DFT results

Q: What does PBE give for a neutral Si vacancy (next to 1 Ge and 3 Si) in Ge2Si3 [Cm] (30-atom cell, Si-rich) (remark: doubtful: it includes the strain energy of another functional's geometry)?
A: The formation energy E_f is 2.21 eV.